Calculated properties

Compound; Space group; Case; Method; Remark; Result
Al5P3Sb2; Imm2; -; r2SCAN+rVV10; doubtful; electron band mass 0.33 m0
Nb3Au2; I4/mmm; Pt substituting for Au, 1-in-10 replacement; DFT-PBEsol; -; D(E) averaged from about 0.4 eV below to about 0.4 eV above E_F 0.684 states/eV per atom
La5YAg4; P4/mmm; (110) surface plane, film thickness 10.6 Å; HISS; doubtful: it includes the strain energy of another functional's geometry; surface energy 0.8 J m-2
Y4RhNi; C2/c; (001) surface plane, film thickness 7.6 Å; DFT-r2SCAN; -; surface energy 1.1 J m-2
Ti3Ta2Ru4Co; P4mm; (110) surface, 4.3 Å film; DFT-HSE06; -; vacuum work function 4.4 eV
Nb4Cr4CN3; Amm2; -; DFT (LDA); -; D(E) averaged from about 0.4 eV below to about 0.4 eV above E_F 0.423 states/eV per atom
Al3PAs2; Imm2; Ti substituting for Al (next to 2 As and 2 P), 1-in-15 replacement; DFT-r2SCAN; -; "M_tot per cell 1 μ_B; highest spin magnetic moment among all atomic sites 0.849 μ_B"
Sr3Al2Ge2; Immm; (010) surface plane, film thickness 9.6 Å; DFT-r2SCAN; -; vacuum work function 3.3 eV
Fe5CoNi4; P4/mmm; (110) surface plane, film thickness 7.0 Å; HSE12s; doubtful: the run may have ended in a false, metastable or unconverged electronic or spin state; vacuum work function 4.1 eV
ordered CsI1.5Br0.5; Cm; -; mTASK; doubtful; directionally averaged hole effective mass (harmonic mean) 1.479 m0
MnCr2GeSe6; R3; neutral Cr self-interstitial, 30 atoms per supercell, pure elements as reference; MACE-MPA-0 (machine-learned potential); -; formation energy E_f -0.4 eV
Ni3C; P6322; (11-20) surface plane, film thickness 9.0 Å; r2SCAN+rVV10; -; vacuum work function 4.7 eV